- reaction 4/3 RuOF4(g) + 2/3 Si2H6(g) → Ru(s) + 1/3 RuO4(g) + 4/3 SiF4(g) + 2 H2(g): ωB97M-V with measured sublimation enthalpies (remark: this method missed its lab check) reaction enthalpy at 298 K -12.83 eV